First-principles data

Formula & Case & Functional & Remark & Result \\
\hline
monoclinic HfO$_{2}$ & complex formed by Si substituting for Hf and La substituting for Hf (SiHf–LaHf), charge 0, spin 1/2, about C1 symmetry, nucleus: Hf with 7 O at 2.01 to 2.33 Å, 2.11 Å from the atom with the most spin & PBEsol on HSE06 geometries & a lower, rearranged state exists; the isotropic part lacks core polarization & Hf-177 isotropic HFCC -10.6 MHz; axial part (A∥ − A$_{iso}$)/2 of the ¹⁷⁷Hf hyperfine tensor 0.48 MHz \\
InP & Mn substituting for In (MnIn), charge -1, spin 5/2, about Td symmetry, nucleus: P with 4 In at 2.55 to 2.57 Å, 6.43 Å from the atom with the most spin, mean of 12 alike & HSE06 & the isotropic part lacks core polarization & A$_{iso}$(³¹P) 3.27 MHz; axial hyperfine parameter b of phosphorus-31 (with A∥ = a + 2b) 0.42 MHz \\